Computed values

| Compound | Symmetry | Theory | Result |
|---|---|---|---|
| TiNiB2 | Cmcm | DFT (r2SCAN) | density 5.86 g/cm³; energy above competing phases 102 meV/atom; cohesive energy 6.19 eV/atom; states at Fermi level 0.29 per eV per atom |
| LuAlO3 | Pnma | SCAN | energy of formation -3.63 eV per atom |
| Y2Ti(AsF6)4F6 | C2/m | DFT (r2SCAN) | energy of formation -2.90 eV per atom |
| Th2HfTaON5(11-3) surface | Pc | DFT (r2SCAN) | surface energy 1.72 J/m² |